hexagonal bismuth selenobromide (BiSeBr) [P6_3mc] was studied in r2SCAN+D3(BJ), where its ΔH_f equals -0.7 eV atom⁻¹.

Within r2SCAN, orthorhombic Hg4La2Ba [Immm] is found to have a cell volume per atom of 31 A^3/atom.